First-principles data

DFT (PBEsol) run on MgZn3O4 [Cc] finished: relative energy vs. Pc ordering = 0.132 meV atom⁻¹